Computed values

| Crystal | Symmetry | System | Theory | Remark | Result |
|---|---|---|---|---|---|
| cubic indium phosphide | F$\bar{4}$3m | H–Cd complex (H$_{\mathrm{i}}$–Cd$_{\mathrm{In}}$), charge 0, C3v symmetry, local vibrational mode: the 3rd highest of 3 found about its light atoms, mostly of atoms other than the defect's H, in a phonon gap | r2SCAN meta-GGA | its lab check passed, but had no case like this | mode frequency (harmonic) 225 cm⁻¹; harmonic mode frequency ω (64-site supercell, Brillouin zone sampled at one point) 228 cm⁻¹; harmonic wavenumber with deuterium substituted for the hydrogen atom of the defect 223 cm⁻¹ |
| wurtzite gallium nitride | P6$_3$mc | N–B complex (N$_{\mathrm{i}}$–B$_{\mathrm{Ga}}$), charge -1, Cs symmetry, local vibrational mode: the 2nd highest of 10, shared by the defect's N and B | PBEsol at r²SCAN's lattice | - | mode frequency (harmonic) 894 cm⁻¹ |
| α-cristobalite SiO2(101) with 4.9 single silanols per nm² | - | band of the antisymmetric C-H stretch of CH3 bonded to Si (6 modes per cell) at the reacting site before the step O-SiMe3* + InMe3 → O-InMe2* + SiMe4 (earlier: SiMe3(NMe2) binds at O-H and loses NMe2 as HNMe2), 1.6 nm² cell | DFT (PBEsol) | such values missed their lab check in r2SCAN+rVV10 | intensity-weighted centroid of the harmonic frequencies 3036 cm⁻¹ |
| bare molybdenum (110) substrate | - | band of the bend of SiH bonded to three Mo (the higher in wavenumber of 2 such; one mode per cell) at the reacting site before the step SiH3* → SiH2* + H* (earlier: SiH4 dissociates at its bond to H), A$_{cell}$ = 1.1 nm² | r²SCAN+rVV10 | such values missed their lab check in r2SCAN+rVV10 | harmonic normal-mode frequency 644 cm⁻¹; harmonic freq. (deuterated, H → D) 474 cm⁻¹ |
| amorphous InGaZnO$_4$ surface with 6.9 OH groups per nm² | - | band of the bend of OH bonded to two Zn (mixed with the twist of SiH2 bonded to two O; one mode per cell) at the reacting site after the step O-H* + O-SiH2(NHtBu)* → (O)2SiH2* + tBuNH2 (earlier: SiH2(NHtBu)2 binds at O-H and loses NHtBu as tBuNH2), A$_{cell}$ = 1.2 nm² | rev-vdW-DF2 | such values missed their lab check in r2SCAN+rVV10; one small patch, and a learned potential made the glass; the product may have lower forms | harmonic normal-mode frequency 759 cm⁻¹ |
| β-Si3N4(0001) with 6.0 NH2 and 6.0 NH per nm² | - | band of the wag of NH2 bonded to Hf and Si (mixed with the twist of NH2 bonded to Hf and Si; the higher in wavenumber of 2 such; one mode per cell) at the reacting site after the step N-HfCl2(NH2)* + NH3 → N-HfCl(NH2)2* + HCl (earlier: HfCl4 binds at N-H and loses Cl as HCl, then NH3 replaces the grafted group's Cl with NH2, releasing HCl), 1.5 nm² cell | r²SCAN+rVV10 | such values missed their lab check in r2SCAN+rVV10; the product may have lower forms | harmonic normal-mode frequency 975 cm⁻¹ |
| bare rhodium (111) substrate | - | band of the symmetric C-H stretch of CH2 bonded to C and Rh (mixed with the antisymmetric C-H stretch of CH3 bonded to C; symmetric C-H stretch of CH3 bonded to C; one mode per cell) at the reacting site after the step ZnEt2 → ZnEt* + Et*, A$_{cell}$ = 1.0 nm² | rev-vdW-DF2 | such values missed their lab check in r2SCAN+rVV10; the product may have lower forms | harmonic normal-mode frequency 2906 cm⁻¹ |
| wurtzite AlN | P63mc | Si on Al's site next to Si on Al's site, charge 0, C1 but nearly Cs symmetry, local vibrational mode: the highest of 2, mainly a stretch of N-Si | r2SCAN meta-GGA | may lie within the host's longitudinal optical band | mode frequency (harmonic) 919 cm⁻¹; mode wavenumber in the harmonic approximation when both Si atoms in the defect are ³⁰Si rather than ²⁸Si 913 cm⁻¹ |
| ordered Hf$_{0.5}$Zr$_{0.5}$O$_2$ | Pc | Y–N complex (Y$_{\mathrm{Hf}}$–N$_{\mathrm{O}}$), polar orthorhombic phase, Hf and Zr in alternate (001) planes, charge +3, at a 3-fold site of O, C1 symmetry, local vibrational mode: the 2nd highest of 2, mainly a stretch of O-N | RPBE at r²SCAN's lattice | its lab check passed, but had no case like this | mode frequency (harmonic) 943 cm⁻¹ |
| aminated monoclinic HfO$_2$(001) with 3.8 bridging NH$_2$ and 3.8 bridging OH per nm² | - | band of the O-H stretch of hydrogen-bonded OH bonded to two Hf (the higher in wavenumber of 2 such; one mode per cell) at the reacting site after the step N-H* + HfCl4 → N-HfCl3* + HCl, A$_{cell}$ = 1.1 nm² | DFT (PBEsol) | such values missed their lab check in r2SCAN+rVV10; the product may have lower forms | harmonic normal-mode frequency 2625 cm⁻¹ |
| bare ruthenium (0001) substrate | - | band of the up-and-down vibration of H bonded to three Ru (the lower in wavenumber of 2 such; one mode per cell) at the reacting site after the step SiH2* → SiH* + H* (earlier: SiH4 dissociates at its bond to H, then the fragment gives H to the face), A$_{cell}$ = 1.0 nm² | r²SCAN+rVV10 | such values missed their lab check in r2SCAN+rVV10; one H had left the Si atom beforehand, which the equation doesn't show; the product may have lower forms | harmonic normal-mode frequency 1155 cm⁻¹; harmonic freq. (deuterated, H → D) 817 cm⁻¹ |
| rhombohedral lanthanum aluminate | - | H interstitial (H$_{\mathrm{i}}$), charge -1, Ci symmetry, local vibrational mode: the 2nd highest of 3 | HSE06 at r²SCAN's lattice | - | harmonic mode frequency ω (80-site supercell, Brillouin zone sampled at one point) 1127 cm⁻¹ |
| 4H-silicon carbide | - | pair made of vanadium substituting for Si and Mg substituting for Si, 4H polytype, charge 0, Cs symmetry, local vibrational mode: the 3rd highest of 3, mostly of atoms other than the defect's Mg, in a phonon gap | PBEsol at r²SCAN's lattice | its lab check passed, but had no case like this | harmonic mode frequency ω (96-site supercell, Brillouin zone sampled at one point) 652 cm⁻¹ |
| C | Fd-3m | Al on C's site next to interstitial C, charge -2, Cs symmetry, local vibrational mode: the 5th highest of 5 found about its light atoms, mostly of atoms other than the defect's C | r2SCAN meta-GGA | the defect has a further local mode, which wasn't calculated | mode frequency (harmonic) 1399 cm⁻¹; harmonic vibrational wavenumber after ¹²C → ¹³C isotopic substitution of the defect's C 1397 cm⁻¹ |
| theta-alumina | - | H–Mg complex (H$_{\mathrm{i}}$–Mg$_{\mathrm{Al}}$), charge 0, C1 symmetry, local vibrational mode: the highest of 2, mainly a stretch of O-H | r2SCAN meta-GGA | rough, as the stretch pulls hard on its neighbours | mode frequency (harmonic) 3297 cm⁻¹; harmonic wavenumber with deuterium substituted for the hydrogen atom of the defect 2400 cm⁻¹; harmonic LVM frequency with one ¹⁶O located 0.99 Å from the defect H replaced by ¹⁸O 3286 cm⁻¹ |
| otherwise H-terminated Si(110) | - | band of the bend of SiH bonded to three Si (2 modes per cell) at the reacting site after the step Ge2H6(g) → Ge2H5* + H* (at two bonded surface atoms (bare Si and bare Si)), A$_{cell}$ = 1.3 nm² | r²SCAN+rVV10 | the product may have lower forms | intensity-weighted centroid of the harmonic frequencies 633 cm⁻¹; harmonic freq. (deuterated, H → D) 487 cm⁻¹ |
| 2H-WS2 | P63/mmc | C on S's site next to C on S's site, 2H polytype, at the measured lattice, charge -1, D3h symmetry, local vibrational mode: the 2nd highest of 5, shared by the defect's C and C, 2-fold degenerate | r2SCAN meta-GGA | - | mode frequency (harmonic) 690 cm⁻¹; wavenumber ν̃ in the harmonic approximation from the smaller displacement set of the XC functional comparison 692 cm⁻¹; harmonic frequency with both ¹²C atoms of the defect replaced by ¹³C 663 cm⁻¹ |
| monoclinic ZrO2 | P21/c | Ga on Zr's site next to N on O's site, charge +4, at a 3-fold site of O, C1 symmetry, local vibrational mode: the 2nd highest of 3, mainly a stretch of O-N | r2SCAN meta-GGA | its lab check passed, but had no case like this; the structure may be metastable in r2SCAN | mode frequency (harmonic) 1319 cm⁻¹; ν̃_harm (¹⁴N → ¹⁵N at the defect's N) 1292 cm⁻¹; harmonic LVM frequency with one ¹⁶O located 1.26 Å from the defect N replaced by ¹⁸O 1292 cm⁻¹ |
| La$_2$O$_3$(0001) (hexagonal, hydroxylated, 10.0 OH/nm²) | - | band of the antisymmetric Si-C stretch of CH3 bonded to Si (mixed with the rock of CH3 bonded to Si; 2 modes per cell) at the reacting site after the step O-H* + SiMe3(NMe2) → O-SiMe3* + HNMe2, A$_{cell}$ = 1.2 nm² | rev-vdW-DF2 | such values missed their lab check in r2SCAN+rVV10; one of several forms of this termination; the product may have lower forms | intensity-weighted centroid of the harmonic frequencies 652 cm⁻¹ |
| cubic yttrium oxide | - | vacancy–Si complex (Vac$_{\mathrm{O}}$–Si$_{\mathrm{Y}}$), charge +1, C1 symmetry, local vibrational mode: the 3rd highest of 3, mainly a stretch of O-Si | RPBE at r²SCAN's lattice | its lab check passed, but had no case like this; may lie within the host's longitudinal optical band | mode frequency (harmonic) 636 cm⁻¹ |
| rutile tin dioxide | - | vacancy–N complex (Vac$_{\mathrm{O}}$–N$_{\mathrm{O}}$), charge +1, Cs but nearly C2v symmetry, local vibrational mode: the only one | RPBE at r²SCAN's lattice | its lab check passed, but had no case like this | mode frequency (harmonic) 818 cm⁻¹ |
| c-boron nitride | - | H–Mg complex (H$_{\mathrm{i}}$–Mg$_{\mathrm{B}}$), charge -2, Cs symmetry, local vibrational mode: the 2nd highest of 3, a bend or wag of H across its bond to B | RPBE at r²SCAN's lattice | - | mode frequency (harmonic) 2089 cm⁻¹ |
| zircon-type ZrSiO$_4$ | - | H–Al complex (H$_{\mathrm{i}}$–Al$_{\mathrm{Si}}$), charge 0, C1 symmetry, local vibrational mode: the highest of 4, mainly a stretch of O-H | PBEsol at r²SCAN's lattice | rough, as the stretch pulls hard on its neighbours | mode frequency (harmonic) 3110 cm⁻¹ |
| HfSiO4 | I41/amd | Al on Si's site next to a vacancy of O, charge 0, Cs symmetry, local vibrational mode: the highest of 2, in a phonon gap | RPBE at r²SCAN's lattice | its lab check passed, but had no case like this | mode frequency (harmonic) 827 cm⁻¹ |